crystal  space group  case  functional  remark  average DOS within approximately ±0.2 eV of the Fermi level [states/eV per atom]
La2AuGe (110) surface  P4/mmm  film thickness 10.3 Å  GGA-PBEsol  doubtful  0.815
Ti2CSb  P6_3/mmc  -  r²SCAN+SOC  -  0.660